DFT results

At the DFT-r2SCAN level, SrAgSn2 [Cmcm] shows a formation energy per atom of -0.40 eV atom⁻¹.
At the DFT-r2SCAN level, InMg2Sr5 [Pbam] shows a formation energy per atom of -0.15 eV atom⁻¹.